crystal  symmetry  case  functional  remark  result
ZnSn4SeTe4  I4mm  -  HSE06  -  E_form -0.26 eV atom⁻¹
PdSrP  I41md  -1.5% uniaxial strain along [100]  LDA  -  atomic volume 20.4 Å^3/atom
Sc2TiAlC  P4/mmm  -  MACE-MPA-0 (machine-learned potential)  -  atomic volume 16.9 Å^3/atom
Cu2B2S3Se  C2  -2% biaxial strain in the (001) plane  PBEsol  -  strain energy 7.711 meV atom⁻¹; avg. in-plane stress (+ = tension) -4.350 GPa
ZrTe  P-6m2  -0.75% uniaxial strain along [11-20]  PBEsol  without LO-TO splitting  highest-frequency Γ mode without LO–TO splitting 211 cm-1
Zn2MnBa2As2O2  I4/mmm  +0.5% biaxial strain in the (001) plane  HSE06  -  N(E) within ~0.2 eV of EF 0.032 states/eV per atom; spin polarization ratio near the Fermi energy 53.44 %; max. atomic spin moment ms 4.323 μB; strain energy 0.522 meV atom⁻¹; avg. in-plane stress (+ = tension) 0.844 GPa
Ti3Si3Mo2Ru4  I4/mmm  -  PBEsol  -  N(E) within ~0.4 eV of EF 0.546 states/eV per atom; Voigt–Reuss–Hill shear modulus 103.0 GPa; Young's modulus E in the Hill approximation 271.2 GPa; largest normal-mode wavenumber at the simulation cell's Brillouin-zone center 396.9 cm-1; mixing energy relative to Ti3MoRu2 and Si3MoRu2 in the P4/mmm structure -138.0 meV atom⁻¹; Poisson's ratio (Voigt–Reuss–Hill average) 0.316
In2Y2S  R-3m  -1% biaxial strain in the (0001) plane  HSE12s+SOC  -  calculated bandgap energy 0.00 eV
PdTe2  Pnnm  -  optB88-vdW  without LO-TO splitting  highest-frequency Γ mode without LO–TO splitting 149 cm-1
SnHfSr2O6  C2/m  -  r²SCAN  without LO-TO splitting  highest-frequency Γ mode without LO–TO splitting 800 cm-1
CsRbK2Se2  P4mm  -  PBEsol  -  direction-averaged hole mass mh (harmonic mean) 1.464 m₀; Voigt–Reuss–Hill shear modulus 6.56 GPa; Young's modulus E in the Hill approximation 17.30 GPa; stiffness matrix element C11 26.84 GPa; stiffness matrix element C12 5.49 GPa
PdNi5  R32  -  PBEsol+SOC  -  N(E) within ~0.2 eV of EF 1.937 states/eV per atom; max. atomic spin moment ms 0.682 μB; largest absolute orbital contribution to an atom's magnetic moment 0.056 μB